First-principles data

Compound	System	Theory	Remark	0 K bond dissociation energy [eV]
NF2Br → NF2 + Br (gas phase)	-	CCSD(T)//ωB97X-D3(BJ)	not checked against measurements	1.01
CI2 → CI + I (gas phase)	-	CCSD(T)//ωB97X-D3(BJ)	not checked against measurements	2.04
the gas-phase dissociation 4-MeOC6H4NH2 → C7H8NO (SMILES COc1ccc([NH])cc1) + H	parent molecule: 4-methoxyaniline	ωB97M-V//ωB97X-D3(BJ)	not checked against measurements	3.73
the gas-phase dissociation VS2 → VS + S	-	ωB97M-V//ωB97X-D3(BJ)	not checked against measurements; unsure, as CCSD(T) disagrees	3.81
gas-phase dissociation MoCpCl2 → MoCpCl + Cl	-	ωB97M-V//ωB97X-D3(BJ)	not checked against measurements	3.90
Pb–S bond in gas-phase PbS	-	ωB97M-V//ωB97X-D3(BJ)	not checked against measurements; an atom's spin-orbit lowering may be too small	3.73
loss of one Zn atom from Zn(SH) to give SH in the gas phase	-	ωB97M-V//ωB97X-D3(BJ)	not checked against measurements	1.21
removal of CO from gaseous MoCl(CO)5 to leave MoCl(CO)4	-	B2GP-PLYP-D3(BJ)//ωB97X-D3(BJ)	not checked against measurements	1.18
gas-phase dissociation Si(vinyl)Cl2 → SiCl2 + C2H3	-	CCSD(T)//ωB97X-D3(BJ)	not checked against measurements	2.35
gas-phase dissociation MgCpBr → MgBr + Cp	-	ωB97M-V//ωB97X-D3(BJ)	not checked against measurements	3.62
W(O)H2 → WH2 + O (gas phase)	-	CCSD(T)//ωB97X-D3(BJ)	not checked against measurements; some of this molecule's thresholds have a large triples correction	7.67
gas-phase dissociation PH2(OSiMe3) → PH(OSiMe3) + H	-	r2SCAN-D4//ωB97X-D3(BJ)	not checked against measurements	3.10